Relaxed structures from a DFT study of O on Sb's site at the Sb core of the 90° Shockley partial in AlSb (F-43m)

They can include metastable forms and reference structures, such as a clean host or a free molecule. Learned potentials proposed many of the starting structures, and made any amorphous part.

The defect in the dipole's cell (Al288OSb287, charge -3), relaxed in r2SCAN:
576
Lattice="21.3824 -21.4636 0.0156 23.9224 21.4636 -0.0279 0 0 17.4789" pbc="T T T"
Sb 22.244 -18.352 0.014
Al 24.738 -17.444 0.015
Sb 24.631 -14.765 0.007
Al 19.568 -13.884 0.007
Sb 11.953 -11.236 0.009
Sb 19.552 -11.197 0.006
Al 22.08 -10.296 0.003
Sb 22.126 -7.615 0.006
Al 9.376 -6.69 0.012
Al 24.653 -6.706 0.001
Al 32.121 -6.731 0.007
Sb 32.197 -4.081 -0.003
Sb 39.421 -4.075 -0.006
Sb 9.283 -4.006 0.016
Sb 24.786 -4.03 0.005
Al 4.177 -3.136 0.011
Al 19.794 -3.136 0.004
Al 27.317 -3.115 -0.003
Sb 35.101 -0.604 0.008
Sb 20.168 -0.473 0.002
Al 1.23 0.436 0.024
Al 22.701 0.446 -0.004
Sb 23.026 3.115 0.002
Sb 30.651 3.071 -0.012
Sb 15.635 3.264 -0.009
Al 25.569 4.019 0.005
Al 18.127 4.085 0.002
Sb 18.199 6.742 -0.001
Sb 25.69 6.698 0
Al 35.856 7.497 -0.018
Al 20.704 7.616 -0.004
Al 28.232 7.579 0.004
Sb 20.724 10.283 -0.005
Sb 28.268 10.264 -0.004
Al 30.808 11.142 0.004
Al 15.701 11.19 -0.016
Al 23.231 11.18 -0.01
Sb 30.778 13.834 -0.01
Sb 15.652 13.855 -0.016
Sb 23.188 13.854 -0.015
Al 18.15 14.735 -0.017
Al 25.699 14.748 -0.015
Sb 25.587 17.424 -0.023
Al 34.699 -3.191 0.071
Sb 3.788 -0.466 0.093
Al 8.667 0.426 0.06
Al 15.1 0.673 0.322
Al 12.735 0.661 1.404
Sb 13.326 -3.908 2.017
Al 13.262 -6.62 2.113
Al 42.748 0.436 2.124
Sb 11.94 3.174 2.054
Al 7.065 4.076 2.139
Al 14.383 4.159 2.145
Al 9.474 7.644 2.116
Sb 21.791 17.414 2.146
Sb 18.454 -18.351 2.178
Al 20.965 -17.447 2.19
Sb 20.859 -14.768 2.188
Sb 28.365 -14.725 2.166
Al 15.738 -13.923 2.191
Al 23.371 -13.87 2.188
Sb 15.746 -11.213 2.184
Sb 23.339 -11.192 2.186
Sb 30.829 -11.169 2.16
Al 10.699 -10.276 2.197
Al 18.284 -10.299 2.193
Al 25.848 -10.279 2.187
Al 33.345 -10.329 2.172
Sb 33.335 -7.688 2.171
Sb 10.711 -7.552 2.191
Sb 18.332 -7.606 2.2
Sb 25.884 -7.608 2.186
Al 35.821 -6.785 2.232
Al 20.877 -6.713 2.193
Al 28.398 -6.712 2.178
Sb 5.501 -4.016 2.204
Sb 21.015 -4.031 2.203
Sb 28.512 -4.043 2.178
Al 8.024 -3.055 2.24
Al 15.972 -3.077 2.161
Al 23.565 -3.122 2.191
Al 31.03 -3.149 2.177
Al 38.23 -3.12 2.197
Sb 23.902 -0.454 2.195
Sb 31.382 -0.491 2.158
Sb 37.657 -0.532 2.183
Al 5.109 0.45 2.25
Al 19.049 0.439 2.225
Al 26.465 0.451 2.159
Sb 34.553 2.929 2.222
Sb 4.607 3.108 2.181
Sb 19.294 3.117 2.19
Sb 26.832 3.117 2.186
Al 37.167 3.826 2.172
Al 21.808 4.019 2.193
Al 29.419 3.977 2.193
Sb 37.131 6.564 2.17
Sb 21.927 6.696 2.183
Sb 29.507 6.667 2.184
Sb 14.447 6.803 2.175
Al 32.085 7.483 2.185
Al 16.955 7.637 2.174
Al 24.446 7.6 2.186
Sb 32.102 10.21 2.177
Sb 16.956 10.296 2.168
Sb 24.484 10.28 2.179
Al 19.461 11.175 2.173
Al 27.009 11.177 2.18
Sb 19.414 13.838 2.162
Sb 26.982 13.86 2.173
Al 21.907 14.746 2.162
Al 29.512 14.76 2.18
Al 24.278 18.321 2.152
Sb 23.911 20.991 2.154
Sb 35.798 -4.15 2.291
Sb 16.553 -0.454 2.258
Al 34.013 0.253 2.308
Sb 7.713 -0.378 2.41
Sb 12.773 -0.413 3.935
Al 39.057 0.404 4.217
Sb 14.507 -7.54 4.336
Al 12.167 -3.015 4.261
Sb 41.618 -0.467 4.347
Al 1.241 0.445 4.344
Al 30.172 0.407 4.321
Sb 15.547 3.116 4.311
Al 41.089 4.006 4.341
Al 10.736 4.124 4.264
Sb 10.72 6.78 4.289
Sb 23.172 13.842 4.347
Sb 25.564 17.414 4.339
Al 20.557 18.327 4.343
Sb 22.241 -18.348 4.375
Al 24.742 -17.445 4.38
Sb 17.069 -14.773 4.371
Sb 24.625 -14.771 4.373
Al 19.592 -13.874 4.374
Al 27.123 -13.867 4.367
Sb 11.961 -11.22 4.38
Sb 19.566 -11.191 4.372
Sb 27.078 -11.199 4.367
Al 14.484 -10.257 4.359
Al 22.091 -10.294 4.372
Al 29.581 -10.315 4.352
Sb 29.581 -7.664 4.363
Sb 22.135 -7.615 4.372
Al 32.1 -6.856 4.36
Al 17.071 -6.672 4.383
Al 24.656 -6.704 4.371
Al 9.457 -6.572 4.383
Sb 32.104 -4.229 4.353
Sb 39.482 -4.083 4.353
Sb 17.172 -3.98 4.396
Sb 24.793 -4.031 4.371
Sb 9.486 -3.833 4.389
Al 4.147 -3.144 4.372
Al 19.765 -3.115 4.386
Al 27.324 -3.129 4.365
Sb 3.777 -0.471 4.367
Sb 27.634 -0.463 4.364
Al 15.273 0.424 4.413
Al 22.717 0.446 4.416
Sb 23.044 3.116 4.377
Sb 30.68 3.061 4.39
Sb 38.575 3.071 4.354
Sb 8.243 3.254 4.356
Al 33.325 3.838 4.424
Al 18.048 4.02 4.36
Al 25.589 4.018 4.373
Sb 33.338 6.565 4.405
Sb 18.157 6.699 4.361
Sb 25.71 6.702 4.367
Al 35.876 7.521 4.356
Al 20.671 7.585 4.361
Al 28.254 7.592 4.366
Al 13.213 7.66 4.359
Sb 13.206 10.306 4.361
Sb 20.703 10.257 4.353
Sb 28.297 10.285 4.361
Al 15.723 11.143 4.371
Al 23.21 11.167 4.358
Al 30.847 11.168 4.362
Sb 15.702 13.788 4.381
Sb 30.848 13.887 4.355
Al 18.179 14.722 4.357
Al 25.682 14.739 4.35
Al 34.549 -3.288 4.483
Sb 20.154 -0.452 4.466
Al 8.827 0.662 4.695
Sb 34.13 -0.666 4.902
Al 11.186 0.653 5.781
Sb 31.495 -0.633 6.38
Sb 11.911 3.171 6.433
Sb 15.769 -11.175 6.542
Sb 30.833 -11.175 6.536
Al 13.257 -6.619 6.543
Sb 5.472 -4.046 6.547
Sb 13.314 -3.906 6.536
Al 31.001 -3.241 6.533
Al 38.249 -3.185 6.533
Sb 37.996 -0.507 6.468
Al 42.856 0.459 6.509
Al 21.789 4.009 6.549
Al 14.402 4.05 6.509
Sb 14.431 6.721 6.529
Sb 21.915 6.689 6.545
Sb 37.189 6.665 6.549
Al 9.48 7.631 6.492
Al 24.438 7.592 6.543
Sb 24.477 10.272 6.54
Al 19.463 11.145 6.541
Al 27.002 11.165 6.54
Sb 19.435 13.806 6.529
Sb 26.968 13.846 6.533
Al 21.922 14.738 6.539
Al 29.496 14.738 6.528
Sb 21.82 17.411 6.527
Al 24.307 18.325 6.535
Sb 24.018 21.006 6.54
Sb 18.465 -18.343 6.565
Al 20.979 -17.445 6.569
Sb 20.863 -14.766 6.565
Sb 28.362 -14.719 6.569
Al 15.791 -13.87 6.555
Al 23.377 -13.872 6.563
Sb 23.337 -11.193 6.561
Al 10.699 -10.275 6.566
Al 18.306 -10.285 6.556
Al 25.846 -10.287 6.552
Al 33.341 -10.306 6.564
Sb 33.337 -7.66 6.57
Sb 10.709 -7.554 6.566
Sb 18.351 -7.601 6.552
Sb 25.875 -7.617 6.557
Al 35.85 -6.827 6.591
Al 20.893 -6.711 6.558
Al 28.391 -6.738 6.552
Sb 35.826 -4.188 6.618
Sb 28.483 -4.077 6.558
Sb 21.033 -4.034 6.555
Al 7.984 -3.078 6.553
Al 23.582 -3.122 6.56
Al 15.927 -3.045 6.602
Sb 7.382 -0.454 6.649
Sb 23.966 -0.46 6.584
Al 4.89 0.438 6.599
Al 18.829 0.449 6.628
Al 26.512 0.455 6.581
Sb 4.596 3.118 6.556
Sb 19.262 3.111 6.55
Sb 26.838 3.125 6.563
Al 29.416 3.993 6.554
Al 37.292 3.971 6.56
Al 7.065 4.082 6.567
Sb 29.505 6.68 6.559
Al 32.077 7.506 6.586
Al 16.935 7.603 6.551
Sb 32.098 10.226 6.56
Sb 16.953 10.268 6.565
Sb 34.753 3.028 6.654
Sb 16.217 -0.37 6.772
Al 35.523 0.441 6.882
Sb 11.152 -0.438 8.294
Al 11.796 -3.04 8.622
Al 39.177 0.431 8.622
Al 10.747 4.11 8.631
Sb 17.068 -14.764 8.75
Sb 24.636 -14.761 8.75
Al 27.123 -13.814 8.742
Sb 19.564 -11.181 8.749
Sb 27.096 -11.151 8.74
Al 14.493 -10.292 8.734
Al 22.091 -10.286 8.747
Al 29.609 -10.267 8.722
Sb 14.539 -7.591 8.706
Sb 22.134 -7.605 8.749
Sb 29.634 -7.603 8.737
Al 17.093 -6.705 8.74
Al 24.662 -6.7 8.746
Sb 39.494 -4.135 8.695
Sb 17.228 -4.025 8.736
Sb 24.799 -4.021 8.749
Al 19.797 -3.132 8.743
Al 27.335 -3.11 8.741
Sb 20.173 -0.469 8.74
Sb 27.819 -0.459 8.722
Sb 41.689 -0.475 8.702
Al 22.708 0.449 8.737
Al 30.453 0.41 8.684
Sb 8.305 3.119 8.722
Sb 23.024 3.119 8.736
Sb 30.712 3.077 8.728
Sb 15.632 3.263 8.729
Al 25.567 4.023 8.734
Al 41.102 4.015 8.737
Al 18.123 4.087 8.738
Sb 18.197 6.744 8.735
Sb 25.686 6.702 8.733
Sb 10.713 6.767 8.677
Al 35.871 7.522 8.742
Al 13.217 7.627 8.714
Al 20.702 7.616 8.733
Al 28.228 7.583 8.735
Sb 13.209 10.281 8.725
Sb 20.724 10.282 8.731
Sb 28.266 10.268 8.73
Al 30.805 11.15 8.732
Al 23.231 11.179 8.728
Sb 30.775 13.84 8.723
Sb 23.193 13.851 8.724
Al 18.189 14.677 8.713
Al 25.703 14.748 8.724
Sb 25.595 17.423 8.721
Al 20.561 18.307 8.712
Sb 22.25 -18.346 8.758
Al 24.745 -17.441 8.757
Al 19.594 -13.866 8.753
Sb 11.957 -11.218 8.758
Al 9.374 -6.688 8.751
Al 32.146 -6.72 8.751
Sb 32.215 -4.053 8.76
Sb 9.28 -4.004 8.755
Al 4.185 -3.136 8.753
Sb 3.812 -0.464 8.847
Al 1.266 0.446 8.791
Al 8.66 0.426 8.801
Sb 38.582 3.068 8.757
Sb 33.348 6.536 8.778
Al 15.712 11.161 8.756
Sb 15.682 13.822 8.794
Al 34.763 -3.287 8.866
Al 33.356 3.786 8.857
Al 15.095 0.672 9.059
Sb 35.292 -0.692 9.382
Al 12.731 0.66 10.142
Sb 37.913 -0.672 10.678
Sb 13.324 -3.906 10.757
Sb 11.938 3.172 10.795
Sb 18.483 -18.342 10.943
Al 20.992 -17.437 10.944
Sb 20.868 -14.761 10.937
Sb 28.37 -14.716 10.91
Al 15.737 -13.934 10.936
Al 23.381 -13.862 10.933
Sb 15.743 -11.22 10.927
Sb 23.347 -11.185 10.93
Sb 30.835 -11.153 10.907
Al 10.697 -10.265 10.943
Al 18.282 -10.302 10.935
Al 25.857 -10.272 10.93
Al 33.349 -10.307 10.924
Sb 33.338 -7.654 10.935
Sb 18.331 -7.607 10.941
Sb 25.894 -7.602 10.93
Sb 10.71 -7.544 10.933
Al 20.877 -6.712 10.934
Al 28.409 -6.706 10.922
Al 13.262 -6.616 10.855
Sb 5.501 -4.013 10.947
Sb 21.017 -4.029 10.942
Sb 28.508 -4.039 10.928
Al 38.286 -3.306 10.9
Al 15.97 -3.077 10.9
Al 23.567 -3.118 10.93
Sb 23.925 -0.452 10.924
Al 26.501 0.449 10.887
Al 42.791 0.452 10.926
Sb 4.612 3.112 10.925
Sb 19.292 3.117 10.924
Sb 26.825 3.119 10.91
Al 21.805 4.023 10.927
Al 29.407 3.979 10.915
Al 7.069 4.082 10.881
Al 14.382 4.154 10.886
Sb 37.123 6.546 10.918
Sb 21.923 6.7 10.922
Sb 29.5 6.673 10.911
Sb 14.449 6.798 10.918
Al 32.062 7.534 10.927
Al 16.962 7.619 10.922
Al 24.443 7.603 10.922
Al 9.478 7.656 10.86
Sb 32.091 10.247 10.915
Sb 16.971 10.274 10.928
Sb 24.483 10.282 10.918
Al 19.472 11.162 10.919
Al 27.008 11.179 10.917
Sb 19.432 13.824 10.916
Sb 26.982 13.861 10.915
Al 21.923 14.735 10.91
Al 29.51 14.764 10.917
Sb 21.81 17.405 10.903
Al 24.295 18.319 10.903
Sb 23.94 20.992 10.923
Al 35.828 -6.783 11.028
Al 31.021 -3.157 10.951
Al 8.025 -3.054 10.983
Sb 16.549 -0.454 10.993
Sb 31.442 -0.511 10.992
Al 19.044 0.44 10.958
Al 5.116 0.454 11.007
Al 37.151 3.803 10.957
Sb 35.794 -4.12 11.14
Sb 34.551 2.79 11.127
Sb 7.718 -0.376 11.157
Al 34.013 0.042 11.614
Sb 12.774 -0.412 12.674
Al 12.168 -3.013 13.002
Sb 41.478 -0.485 13.039
Al 10.738 4.124 13.005
Sb 10.722 6.781 13.03
Sb 22.258 -18.342 13.128
Al 24.756 -17.432 13.126
Sb 17.05 -14.797 13.117
Sb 24.64 -14.755 13.117
Al 19.578 -13.885 13.119
Al 27.139 -13.839 13.109
Sb 11.958 -11.226 13.12
Sb 19.558 -11.201 13.114
Sb 27.107 -11.164 13.109
Al 14.479 -10.264 13.102
Al 22.085 -10.298 13.113
Al 29.612 -10.252 13.096
Sb 22.133 -7.618 13.112
Sb 29.642 -7.583 13.107
Sb 14.505 -7.546 13.077
Al 17.067 -6.676 13.123
Al 24.656 -6.702 13.111
Al 32.161 -6.707 13.117
Al 9.456 -6.567 13.125
Sb 39.482 -4.104 13.134
Sb 17.168 -3.983 13.134
Sb 24.791 -4.028 13.111
Sb 32.221 -4.034 13.126
Sb 9.488 -3.83 13.131
Al 4.148 -3.144 13.12
Al 19.761 -3.116 13.122
Al 27.32 -3.117 13.116
Sb 3.775 -0.471 13.123
Sb 27.647 -0.454 13.102
Al 1.239 0.447 13.119
Al 22.708 0.446 13.137
Al 30.19 0.429 13.145
Al 38.85 0.352 13.08
Sb 38.561 3.032 13.1
Sb 15.55 3.112 13.051
Sb 23.037 3.116 13.108
Sb 30.635 3.092 13.118
Sb 8.245 3.254 13.097
Al 18.053 4.011 13.102
Al 25.58 4.019 13.103
Al 41.082 3.983 13.094
Sb 33.309 6.619 13.126
Sb 18.165 6.687 13.107
Sb 25.703 6.703 13.101
Al 35.862 7.512 13.104
Al 20.674 7.586 13.106
Al 28.246 7.594 13.099
Al 13.215 7.657 13.098
Sb 13.207 10.304 13.101
Sb 20.708 10.259 13.106
Sb 28.293 10.287 13.097
Al 15.725 11.133 13.119
Al 23.215 11.166 13.103
Al 30.836 11.191 13.101
Sb 15.708 13.777 13.148
Sb 23.175 13.84 13.101
Sb 30.844 13.903 13.095
Al 18.185 14.706 13.108
Al 25.685 14.737 13.097
Sb 25.564 17.412 13.094
Al 20.546 18.32 13.082
Al 34.581 -2.777 13.184
O 34.44 -0.899 13.162
Sb 20.148 -0.453 13.195
Al 15.273 0.422 13.151
Al 33.255 3.915 13.187
Al 8.832 0.664 13.439
Al 11.191 0.654 14.523
Al 34.357 -0.075 14.921
Sb 31.55 -0.488 15.217
Sb 37.581 -0.545 15.207
Sb 34.568 2.76 15.226
Sb 11.915 3.171 15.172
Al 14.407 4.047 15.248
Al 9.482 7.638 15.228
Sb 18.453 -18.361 15.307
Al 20.967 -17.454 15.309
Sb 20.856 -14.773 15.305
Sb 28.365 -14.714 15.308
Al 15.728 -13.937 15.297
Al 23.371 -13.87 15.302
Sb 15.741 -11.225 15.28
Sb 23.341 -11.191 15.298
Sb 30.834 -11.166 15.274
Al 10.697 -10.274 15.305
Al 18.28 -10.313 15.295
Al 25.851 -10.273 15.289
Al 33.339 -10.295 15.295
Sb 10.709 -7.554 15.304
Sb 18.337 -7.623 15.29
Sb 25.89 -7.601 15.294
Sb 33.325 -7.648 15.303
Al 20.879 -6.723 15.295
Al 28.406 -6.696 15.291
Al 35.796 -6.721 15.274
Al 13.257 -6.62 15.282
Sb 35.749 -4.058 15.262
Sb 5.474 -4.047 15.292
Sb 21.021 -4.044 15.292
Sb 28.517 -4.03 15.297
Sb 13.315 -3.907 15.276
Al 7.985 -3.079 15.296
Al 23.568 -3.13 15.296
Al 31.026 -3.107 15.299
Al 38.21 -3.129 15.28
Al 15.927 -3.046 15.341
Sb 23.932 -0.465 15.308
Al 4.897 0.44 15.344
Al 42.712 0.421 15.256
Al 26.465 0.458 15.297
Sb 4.604 3.12 15.299
Sb 19.266 3.107 15.293
Sb 26.811 3.126 15.297
Al 37.131 3.797 15.273
Al 21.794 4.006 15.29
Al 29.381 4.005 15.298
Al 7.07 4.087 15.308
Sb 37.123 6.543 15.277
Sb 14.435 6.717 15.265
Sb 21.919 6.686 15.289
Sb 29.491 6.691 15.293
Al 32.056 7.543 15.313
Al 16.94 7.595 15.292
Al 24.441 7.588 15.287
Sb 16.96 10.257 15.304
Sb 24.48 10.268 15.284
Sb 32.088 10.252 15.293
Al 19.462 11.157 15.29
Al 27.005 11.161 15.283
Sb 19.423 13.821 15.296
Sb 26.971 13.841 15.278
Al 21.912 14.747 15.283
Al 29.496 14.737 15.275
Sb 21.794 17.42 15.28
Al 24.283 18.329 15.277
Sb 23.922 21.003 15.269
Sb 7.386 -0.455 15.392
Al 18.831 0.446 15.366
Sb 16.218 -0.371 15.512
Sb 11.159 -0.438 17.035
Sb 14.536 -7.6 17.442
Al 11.798 -3.042 17.362
Sb 41.484 -0.474 17.437
Al 38.851 0.302 17.432
Al 30.296 0.406 17.396
Al 33.298 3.771 17.446
Al 10.75 4.111 17.368
Sb 10.714 6.766 17.411
Al 13.219 7.626 17.445
Sb 13.209 10.279 17.449
Sb 17.041 -14.797 17.482
Al 27.117 -13.819 17.479
Sb 27.088 -11.157 17.477
Al 14.485 -10.303 17.468
Al 29.598 -10.275 17.459
Sb 29.616 -7.615 17.472
Al 17.089 -6.711 17.478
Sb 17.226 -4.03 17.475
Sb 27.71 -0.458 17.456
Sb 38.515 3.005 17.455
Sb 8.309 3.118 17.461
Al 41.032 3.974 17.454
Sb 33.33 6.526 17.46
Al 20.5 18.332 17.451
